Crystal, Space group, experimental value, Functional, Result
SrIr2Si2 (strontium iridium silicide), "I4/mmm, no. 139", -, PBE, crystallographic density Dx 9.73 g/cm³; decomposition energy (negative if stable) -112 meV/atom; cohesion energy 5.94 eV/atom; DOS at the Fermi level 0.27 per eV per atom
Li2MgCl4, Fd-3m, -, r2SCAN, crystallographic density Dx 2.09 g/cm³; decomposition energy (negative if stable) 38 meV/atom; cohesion energy 3.51 eV/atom
CsNa3TiO4, Cmcm, -, r2SCAN, crystallographic density Dx 3.57 g/cm³; decomposition energy (negative if stable) 96 meV/atom; cohesion energy 4.42 eV/atom
Na2SiTeO6, "R3, no. 146", -, r2SCAN, crystallographic density Dx 4.35 g/cm³; cohesion energy 4.59 eV/atom
fluorite-type PtGa2, Fm-3m, -, r2SCAN, crystallographic density Dx 10.63 g/cm³; decomposition energy (negative if stable) -44 meV/atom; cohesion energy 4.42 eV/atom; DOS at the Fermi level 0.36 per eV per atom
intermetallic Ca3Pd2, "R-3, no. 148", -, r2SCAN, crystallographic density Dx 4.28 g/cm³; decomposition energy (negative if stable) -18 meV/atom; cohesion energy 3.51 eV/atom; DOS at the Fermi level 0.37 per eV per atom
intermetallic LaMgAl4, "F-43m, no. 216", -, r2SCAN, crystallographic density Dx 3.60 g/cm³; decomposition energy (negative if stable) 117 meV/atom; cohesion energy 3.54 eV/atom; DOS at the Fermi level 1.07 per eV per atom
BaAc2ZnO5 (barium actinium zinc oxide), "I4/mcm, no. 140", -, r2SCAN, crystallographic density Dx 8.25 g/cm³; decomposition energy (negative if stable) -4 meV/atom; cohesion energy 5.76 eV/atom
KTaO3 (potassium tantalum oxide), "Pm-3m, no. 221", "density = 7.022 g/cm³ (cubic perovskite, calculated from crystal structure)", r2SCAN, crystallographic density Dx 7.01 g/cm³; decomposition energy (negative if stable) -92 meV/atom; cohesion energy 6.39 eV/atom
BiRhS (bismuth rhodium sulfide), "P213, no. 198", "density = 9.88 g/cm³ (pyrite-type derivative, 298 K, X-ray density)", r2SCAN+rVV10, crystallographic density Dx 9.79 g/cm³; decomposition energy (negative if stable) -77 meV/atom; cohesion energy 4.34 eV/atom
Ba2DyBiO6 (barium dysprosium bismuth oxide), "Fm-3m, no. 225", -, r2SCAN, crystallographic density Dx 7.73 g/cm³; decomposition energy (negative if stable) 7 meV/atom
intermetallic HoPtSn, "P-62m, no. 189", -, r2SCAN, crystallographic density Dx 12.42 g/cm³; decomposition energy (negative if stable) -154 meV/atom; DOS at the Fermi level 0.28 per eV per atom
Ba2SrYPd4, Pmm2, -, r2SCAN, crystallographic density Dx 6.56 g/cm³; cohesion energy 3.92 eV/atom; DOS at the Fermi level 0.46 per eV per atom
orthorhombic SmAlO3, -, density = 7.18 g/cm³ (perovskite), r2SCAN, crystallographic density Dx 7.17 g/cm³; decomposition energy (negative if stable) -39 meV/atom
Tl2SnF6, P-3m1, -, r2SCAN+rVV10, crystallographic density Dx 7.27 g/cm³; decomposition energy (negative if stable) -67 meV/atom; cohesion energy 3.99 eV/atom
intermetallic Tb2NiIr, "Pmc21, no. 26", -, r2SCAN, crystallographic density Dx 11.37 g/cm³; DOS at the Fermi level 0.609 per eV per atom